Simulation summary

When the (010) facet of CrPdO$_{4}$ in Cmmm, No. 65 (9.5 Å film) is calculated with DFT (PBEsol), the total magnetic moment per atom is 0.14 μ_B/atom. When PuCaO$_{4}$ in R$\bar{3}$m, No. 166 is calculated with DFT (PBEsol), the total magnetic moment per atom is 0.33 μ_B/atom. When the (0001) facet of Fe in R$\bar{3}$m, No. 166 (7.7 Å film) is calculated with DFT-LDA, the total magnetic moment per atom is 0.30 μ_B/atom. When a slab model of the (11$\bar{2}$0) surface of Gd$_{2}$O$_{3}$ (about 7 Å thick, with La for the outermost Gd) is calculated with MVS, the total magnetic moment per atom is 1.40 μ_B/atom. When Co6Fe3Al2In in Immm is calculated with DFT (r2SCAN), the total magnetic moment per atom is 1.29 μ_B/atom. When the (11$\bar{2}$0) facet of PtCoIr$_{2}$ in R3m, No. 160 (5.4 Å film) is calculated with HISS, the total magnetic moment per atom is 1.08 μ_B/atom. When the (010) facet of MnNaRb$_{2}$O$_{4}$ in P2$_{1}$/m, No. 11 (8.9 Å film) is calculated with r2SCAN+rVV10, the total magnetic moment per atom is 0.25 μ_B/atom. When a (100) film of Ti3PdAl2 (about 10 Å thick ({110} on the underlying tetragonal axes), with Ga for the outermost Al) is calculated with DFT (r2SCAN) (remark: doubtful), the total magnetic moment per atom is 0.41 μ_B/atom.